First-principles data

SiH3Cl adsorbed on Ni-terminated δ-Ni2Si(100) (axes b < a < c) precovered with 2.9 CH2CHCH2 per nm² (1.05 nm² cell) was studied in optB88-vdW//rev-vdW-DF2 (remark: the same calculation in rev-vdW-DF2 missed its lab check on clean surfaces; the layer rearranges into a higher form than its reference, and a lower one may exist; it may split as it lands), where its change in adsorption energy from the clean surface (positive if weaker) equals 0.62 eV. Within r2SCAN+rVV10//rev-vdW-DF2, SiH3SiHSiH3* on CsCl-structured RuSi(110), Ru/Si-terminated, precovered with 14.4 Si nm⁻² (0.97 nm² cell) (remark: the same calculation in rev-vdW-DF2 missed its lab check on clean surfaces; the surface itself rearranges; a bond is so stretched that an adsorbate may be little more than its pieces; an adsorbed state may be short-lived; the clean surface was searched harder than the layer) is found to have a change in adsorption energy from the clean surface (positive if weaker) of 2.90 eV. CH3CH(CH3)OH adsorbed on CH2CHCH2-precovered Rh(111) with 3.0 CH2CHCH2 per nm² (1.01 nm² cell) was studied in rev-vdW-DF2 (remark: this method missed its lab check on clean surfaces; it binds differently on the clean surface), where its change in adsorption energy from the clean surface (positive if weaker) equals 0.15 eV. adsorbed H2 on the mixed Ni/Si-terminated (111) surface of NiSi with an ethylcyclopentadienyl (EtCp) precoverage of 1.9 per nm² (1.54 nm² cell) was studied in rev-vdW-DF2 (remark: this method missed its lab check on clean surfaces; the clean surface's cell may differ in width), where its change in adsorption energy from the clean surface (positive if weaker) equals -0.02 eV. SiH3CH3 adsorbed on Si-terminated C54-TiSi2(111) precovered with 3.9 (Cp) per nm² (1.82 nm² cell) was studied in rev-vdW-DF2 (remark: this method missed its lab check on clean surfaces; the layer has a lower arrangement that the search missed; the clean surface's cell may differ in width; it binds differently on the clean surface), where its change in adsorption energy from the clean surface (positive if weaker) equals 0.10 eV. Ru(PhEt)(chd) adsorbed on Ru(10-15) precovered with 5.9 O per nm² (1.69 nm² cell, PhEt: ethylbenzene, chd: 1,3-cyclohexadiene) was studied in r2SCAN+rVV10//rev-vdW-DF2 (remark: the same calculation in rev-vdW-DF2 missed its lab check on clean surfaces; a bond is so stretched that an adsorbate may be little more than its pieces; the layer rearranges into a higher form than its reference, and a lower one may exist; an adsorbate's ring lies on the surface, and has nearly left its metal; an adsorbed state may be short-lived; the search may have missed a lower arrangement of the layer), where its change in adsorption energy from the clean surface (positive if weaker) equals 2.42 eV. Within rev-vdW-DF2, SiH3SiH2 adsorbed on Co/Si-terminated CoSi(100) precovered with 2.6 acac per nm² (1.56 nm² cell, acac: acetylacetonate) (remark: this method missed its lab check on clean surfaces; the clean surface's cell may differ in width) is found to have a change in adsorption energy from the clean surface (positive if weaker) of 1.69 eV. Within r2SCAN+rVV10//rev-vdW-DF2, NO on Cp-precovered Mo(110) (2.3 Cp/nm²) (1.75 nm² cell) (remark: the same calculation in rev-vdW-DF2 missed its lab check on clean surfaces; the clean surface's cell may differ in width) is found to have a change in adsorption energy from the clean surface (positive if weaker) of -0.17 eV. Al(CH3)3 adsorbed on the CO-precovered (6.6 nm⁻²), Al/Co-terminated CoAl(110) surface (0.91 nm² cell) was studied in optB88-vdW//rev-vdW-DF2 (remark: the same calculation in rev-vdW-DF2 missed its lab check on clean surfaces; an adsorbed state may be short-lived; it may split as it lands; it binds differently on the clean surface), where its change in adsorption energy from the clean surface (positive if weaker) equals 0.46 eV. HCHO on Cp-precovered Ir(111) (1.9 Cp/nm²) (1.61 nm² cell) was studied in RPBE//rev-vdW-DF2 (remark: the same calculation in rev-vdW-DF2 missed its lab check on clean surfaces; an adsorbed state may be short-lived; the layer has a lower arrangement that the search missed; the clean surface's cell may differ in width), where its change in adsorption energy from the clean surface (positive if weaker) equals 0.15 eV. Within optB88-vdW//rev-vdW-DF2, SiH2Cl2 adsorbed on Si-terminated TaSi2(10-12) precovered with 9.2 Cl per nm² (1.53 nm² cell) (remark: the same calculation in rev-vdW-DF2 missed its lab check on clean surfaces; the surface itself rearranges; the layer rearranges into a lower form than its reference; it may split as it lands; an adsorbed state may be short-lived; may include a further rebuilding of the surface; the layer is metastable; it binds differently on the clean surface) is found to have a change in adsorption energy from the clean surface (positive if weaker) of 0.31 eV. Co(CO)3(NO) adsorbed on Si-terminated CoSi2(111) precovered with 5.4 Co per nm² (1.12 nm² cell) was studied in rev-vdW-DF2 (remark: this method missed its lab check on clean surfaces; an adsorbed state may be short-lived; it may split as it lands; it binds differently on the clean surface), where its change in adsorption energy from the clean surface (positive if weaker) equals -2.39 eV. AlH(CH3)2 coadsorbed with a pre-existing Cp adlayer (2.4 per nm²) on Al/Ni-terminated NiAl(110) (1.64 nm² cell) was studied in r2SCAN+rVV10//rev-vdW-DF2 (remark: the same calculation in rev-vdW-DF2 missed its lab check on clean surfaces; the layer rearranges into a higher form than its reference, and a lower one may exist; the search may have missed a lower arrangement of the layer; the clean surface's cell may differ in width), where its change in adsorption energy from the clean surface (positive if weaker) equals 0.04 eV. Within RPBE//rev-vdW-DF2, MoBr4 adsorbed on the H-precovered (7.3 nm⁻²), Si-terminated (112) surface of tetragonal MoSi2 (1.24 nm² cell) (remark: the same calculation in rev-vdW-DF2 missed its lab check on clean surfaces; the surface itself rearranges; the layer rearranges into a higher form than its reference, and a lower one may exist; it may split as it lands) is found to have a change in adsorption energy from the clean surface (positive if weaker) of 1.43 eV. Within RPBE//rev-vdW-DF2, AlCl3 adsorbed on Al/Sc-terminated Al3Sc(111) precovered with 2.5 (MeCp) per nm² (2.03 nm² cell) (remark: the same calculation in rev-vdW-DF2 missed its lab check on clean surfaces; the surface itself rearranges; the layer rearranges into a higher form than its reference, and a lower one may exist; an adsorbed state may be short-lived; it may split as it lands; may include a further rebuilding of the surface; the clean surface's cell may differ in width) is found to have a change in adsorption energy from the clean surface (positive if weaker) of 1.03 eV. Within optB88-vdW//rev-vdW-DF2, SiH3Cl on the Si-terminated (110) surface of Mo3Si precovered with 8.9 Cl/nm² (1.35 nm² cell) (remark: the same calculation in rev-vdW-DF2 missed its lab check on clean surfaces; it binds differently on the clean surface) is found to have a change in adsorption energy from the clean surface (positive if weaker) of 1.14 eV. Within r2SCAN+rVV10//rev-vdW-DF2, SiCl4 adsorbed on the W-precovered (18.5 nm⁻²), Si-terminated (112) surface of tetragonal WSi2 (1.24 nm² cell) (remark: the same calculation in rev-vdW-DF2 missed its lab check on clean surfaces; an adsorbed state may be short-lived; it may split as it lands; the layer is metastable; it binds differently on the clean surface) is found to have a change in adsorption energy from the clean surface (positive if weaker) of -1.10 eV. Within r2SCAN+rVV10//rev-vdW-DF2, SiH2I* on Si-terminated NbSi2(10-12) precovered by CH3* at 7.8 nm⁻² (1.53 nm² cell) (remark: the same calculation in rev-vdW-DF2 missed its lab check on clean surfaces; the surface itself rearranges; an adsorbed state may be short-lived; a bond is so stretched that an adsorbate may be little more than its pieces; may include a further rebuilding of the surface; the clean surface was searched harder than the layer) is found to have a change in adsorption energy from the clean surface (positive if weaker) of 1.09 eV.